Compound & Space group & Functional & Enthalpy of formation [eV per atom] & experiment \\
\hline
TiNb₃Re₂B₄ & #63 & DFT-r2SCAN & -0.79 & - \\
LaYAl₂O₆ & #31 & DFT-HSE06 & -3.43 & - \\
RbSc₄Zr₃N₈ & #12 & DFT-r2SCAN & -1.91 & - \\
Ba₁₁Ca₇B₁₂N₂₄ & #12 & r2SCAN+rVV10 & -1.34 & - \\
ScZrBi₂ & #166 & r2SCAN+rVV10 & -0.59 & - \\
Na₈Mg₉Al₆SiP₁₆ & #1 & DFT-r2SCAN & -0.76 & - \\
ThSi & #63 & DFT-r2SCAN & -0.70 & ThSi (Pnma): formation enthalpy = -30.6 kcal/mol, or -0.663 eV/atom (298 K) \\
LiGdOSe & P4/nmm & DFT-r2SCAN & -2.61 & - \\
Ti47VGe47B & Pm & DFT-r2SCAN & -0.61 & - \\
RbGa₃Te₄ & #8 & r2SCAN+rVV10 & -0.59 & - \\
Cu2V4O11 & C2/m & DFT-HSE06 & -2.03 & - \\
Ag₂ZrCl₆ & #136 & r2SCAN+rVV10 & -1.50 & - \\
SrNd2Ga2O7 & P42/mnm & DFT-r2SCAN & -2.95 & - \\
MgInO(PO₄) & #2 & r2SCAN+rVV10 & -2.53 & - \\
InAl₇Sb₈ & #5 & r2SCAN+rVV10 & -0.23 & - \\
BaLaCuTiO₆ & #28 & r2SCAN+U & -2.87 & - \\